Calculated properties

single N atom adsorbed on the bare Ta-terminated θ-TaN(0001) surface
functional: rev-vdW-DF2
remark: the same calculation in r2SCAN+rVV10 missed its lab check on barriers; a lower route may have been missed
adatom migration barrier for hopping in the most favorable direction: 0.602 eV

Si [Fd-3m, cubic], (111) cleavage with In replacing Si atoms at the fracture plane, 1 In per 4 primitive in-plane unit cells (planar density 1.95 × 10¹⁴ cm⁻²), electrically neutral cell, fracture plane between layers initially 2.36 Å apart
functional: DFT-r2SCAN
remark: not checked against measurements; may depend on the slab's thickness; less certain, as the guest may lift the face's reconstruction
relaxed ΔW_sep per In atom (bulk-to-surface E_seg, negative if embrittling): -1.59 eV
relaxed (W_sep − W_sep,pure)/W_sep,pure: -16.4 %
ideal work of separation to form two relaxed surfaces: 2.53 J m⁻²

AlI(ads) on (Al,Ni)-terminated NiAl(110) with O preadsorbed at 10.7 nm⁻², periodic surface cell of 0.94 square nanometres
functional: optB88-vdW//rev-vdW-DF2
remark: the same calculation in rev-vdW-DF2 missed its lab check on clean surfaces; the surface itself rearranges
ΔE_ads (negative for stable adsorption): -3.84 eV
shift in adsorption energy vs. the clean surface (positive if weaker): -1.48 eV

two-atom system of uncharged Be and S in free space, lowest electronic state found, classical scattering, repulsive part of the potential, vs. center-of-mass energy
functional: scalar-relativistic r2SCAN
remark: not checked against measurements
cross section for momentum transfer at an energy of 100 eV: 1.67 Å²
cross section for momentum transfer at an energy of 300 eV: 0.791 Å²
cross section for momentum transfer at an energy of 1000 eV: 0.311 Å²
cross section for momentum transfer at an energy of 3000 eV: 0.104 Å²

pristine (001) facet of monoclinic-phase WO3, ordered monolayer of the amine C4H11N (R-NH2 → RNH2*, R = butyl), molecular coverage 1.84 nm⁻², 1 per periodic cell
functional: rev-vdW-DF2
count of tail torsion angles in the gauche state: 0 per cell
average number of bonds anchoring the adsorbate to the surface: 1 per molecule
N(molecule)–W(surface) bond length: 2.35 Å

single Cl-for-O substitution in an amorphous oxide with cation composition In:Ga:Zn = 1:1:2, O site coordinated by two In (2.04, 2.17 Å) and two Zn (2.07, 2.10 Å) in the pristine host
functional: DFT-r2SCAN
remark: a learned potential made the glass; not checked against measurements; one site in one model; includes a lasting rearrangement of the glass
ΔE for filling V_O with ½Cl2 (q = 0 → +1, EF = E_CBM, negative if favorable): -2.39 eV
ΔE for filling V_O with ½Cl2 (q = +2 → +1, EF = E_CBM, negative if favorable): -3.15 eV

In2O3 in the amorphous state, O atom (bonded to 3 In at 2.05 to 2.07 Å), pristine, quenched model 3
functional: r2SCAN with semicore states
remark: such values missed their lab check; a learned potential made the glass
oxygen-17 quadrupolar coupling C_Q: 3.60 MHz

amorphous SiO2 surface with an OH density of 4.1 nm⁻², tetraisopropoxohafnium adsorbed on a full inhibitor layer of (dimethylamino)trimethylsilane (bound by SiMe3(NMe2) + H* → SiC3H9* + C2H7N; 2.8 per nm²), 1.45 nm² periodic slab model
functional: r2SCAN+rVV10
remark: one patch of a glass that a learned potential made; the slab has a lower form
d_min(Hf_molecule–H_inhibitor): 3.04 Å
h(Hf) of the precursor above the uppermost heavy atom of the unperturbed layer: 2.6 Å
Bader charge of the adsorbate: 0.00 e

gaseous SnCl2(NSi2H6), name: dichloro(disilylamido)tin
functional: ωB97M-V//ωB97X-D3(BJ)
remark: not checked against measurements
adiabatic IP: 7.91 eV

reaction CoO(OH)2⁺(g, rearranged) → Co(OH)2⁺(g) + O(g)
functional: ωB97M-V//ωB97X-D3(BJ)
remark: not checked against measurements; unsure, as CCSD(T) disagrees; spin-contaminated
dissociation energy D_0: 2.00 eV

gas-phase reaction B(OiPr)3 → B(OH)(OiPr)2 + propene
functional: r2SCAN-D4//PBE0-D3(BJ)
remark: not checked against measurements
heat of reaction at 298 K (ΔH, negative if exothermic): 67.3 kJ mol⁻¹

a single Cu adatom on Ta(110) with Mg in a quarter of its top layer
functional: r2SCAN+rVV10
remark: the added element's arrangement is assumed
nearest-neighbor Ta distance at the saddle point of the minimum-barrier hop: 2.41 Å
adatom z coordinate at the saddle point of the easiest hop, with the clean surface's topmost atom at z = 0: 1.47 Å
Bader charge at the transition state of the lowest-barrier hop: -0.59 e
absolute value of the Hirshfeld-projected spin moment on the adatom, easiest-hop TS: 0.00 Bohr magnetons

dissociation of adsorbed MoHO2I into adsorbed MoO2I and H on Mo(110)
functional: rev-vdW-DF2
remark: this method puts whole depositions too far uphill; a bond is so stretched that an adsorbate may be little more than its pieces
energy change of the surface reaction, each species adsorbed on its own: -0.26 eV

interstitial H in amorphous Ga2O3, 180-atom sample no. 2, Fermi level at the conduction band minimum, against ½H2
functional: DD-PBE0
remark: a learned potential made the glass; the activation energy is too high, to judge by measurements
formation energy of the most stable site plus percolation barrier for migration, charge +1: 1.73 eV

loss of H⁻ from ReH3 on gas-phase electron attachment to leave neutral ReH2
functional: B2GP-PLYP-D3(BJ)//ωB97X-D3(BJ)
remark: not checked against measurements; a ground state's spin is unsure
Eth (thermochemical, 0 K): 2.09 eV

W [Im-3m, cubic], [221] tensile deformation with full transverse and shear relaxation
functional: DFT-r2SCAN
transverse strain along [1-10] at 15% tensile strain: -3.1 %
transverse strain along [1-10] at 17.5% tensile strain: -3.2 %
transverse strain along [1-10] at 20% tensile strain: -3.2 %
transverse strain along [1-10] at 22.5% tensile strain: -3.3 %
transverse strain along [1-10] at 25% tensile strain: -3.4 %
transverse strain along [1-10] at 27.5% tensile strain: -3.5 %

1,2,4-triazole adsorbed on bare Cu(111), non-dissociative adsorption, θ = 1.14 nm⁻²
functional: r2SCAN+rVV10
substrate deformation energy E_def,sub: 0.08 eV
molecular deformation energy on adsorption: 0.03 eV
adsorbate-surface interaction energy relative to the deformed fragments: -1.06 eV
dispersion component of the adsorption energy from the nonlocal correlation functional: -0.30 eV

freestanding ZrO2 membrane with (-101) faces and 8 cation layers, derived from the monoclinic P21/c polymorph, O → NH substitution, 3 per 35 Å² on each side
functional: one-shot HSE06 on r2SCAN+rVV10 orbitals and geometries
remark: not checked against measurements; sensitive to the arrangement of H
ionization energy shift with respect to the bare film (referenced to the bulk band edge, average of both faces): -1.21 eV

near-interfacial V_O in an amorphous HfO2/SiO2 bilayer, both layers amorphous, 5.4 Å into the amorphous SiO2 from interface 1, total charge 0, reaction: Si-Si + H2 → Si-H + H-Si
functional: r2SCAN + transition-state theory with a kT/h prefactor
remark: one path at one site in one model; not checked against measurements
log10 of the forward rate constant (s⁻¹) from the ZPE-corrected barrier at 125 °C: -29.9
log10 of the forward rate constant (s⁻¹) from the ZPE-corrected barrier at 400 °C: -12.2

amorphous mixed oxide of indium, gallium and zinc in the atomic proportions 1:3:2, O atom (bonded to 1 In, 1 Ga and 1 Zn; 3.62 Å from the defect) at interstitial H (charge +1; as a hydroxyl; nearest metals Zn at 2.5 Å, In at 2.5 Å, Ga at 2.5 Å, Zn at 2.6 Å and In at 2.7 Å)
functional: HSE06 on r2SCAN geometries
remark: such values missed their lab check; a learned potential made the glass
oxygen-17 quadrupolar coupling C_Q: -2.28 MHz

SiFI(ads) → SiF(ads) + I(ads) on Si-terminated Mo3Si(110)
functional: optB88-vdW//rev-vdW-DF2
remark: the same calculation in rev-vdW-DF2 missed its lab check
activation energy from the adsorbed reactant: 0.20 eV

elementary step CH3C(C)C(C)CHCHCC* + O* → CH2C(C)C(C)CHCHCC* + OH* on Ru(0001)
functional: optB88-vdW//rev-vdW-DF2
remark: not checked against measurements
energy change of the surface reaction, each species adsorbed on its own: 0.70 eV

*CH3CN → *CH2CN + *H on the Ni/Si-terminated NiSi(111) facet
functional: harmonic transition-state theory on r2SCAN+rVV10//rev-vdW-DF2
remark: the same calculation in rev-vdW-DF2 missed its lab check on barriers
log10(k1/s⁻¹), forward step, T = 200 °C: 2.9
log10(k1/s⁻¹), forward step, T = 300 °C: 4.7
log10(k1/s⁻¹), forward step, T = 400 °C: 5.9
lg(k_rev/s⁻¹) at 300 °C, site-normalised, unit coverages: 2.0
reactive sticking coefficient at 300 °C (log10): 0.0

CHCHCHCO_ads on rhodium (211)
functional: rev-vdW-DF2
d_min(C–Rh), adsorbate C to surface Rh: 1.97 Å
d_min(O–Rh), adsorbate O to surface Rh: 2.15 Å
r(C–H) within the adsorbate: 1.10 Å
length of the longest C-C bond within the adsorbed species: 1.47 Å
r(C–O) within the adsorbate: 1.26 Å